Calculated properties

When a film of monoclinic CuAl(001) on half-Heusler LiAlGe(110) is calculated with r2SCAN+rVV10 with HSE06 band edges (remark: this method failed a lab check: a barrier's change between two metals on one substrate), the n-type barrier height is 0.0608 eV and the p-type barrier height is 0.264 eV.